Computed values

r²SCAN predicts that the (130) surface of BaAg₃Al₅ (Cmcm, no. 63) has a surface energy of 0.94 J/m².

r²SCAN gives the (011) surface of LiCaTa₂O₆F (Imma, no. 74) (remark: may be polar) a surface energy of 2.20 J/m².

r²SCAN gives the (10-14) surface of Ba3Pt7B2 (R-3m) a surface energy of 0.79 J/m².

r2SCAN+rVV10 predicts that the (110) surface of Ga₄SnSb₂Te (I4̄2m, no. 121) has a surface energy of 0.65 J/m².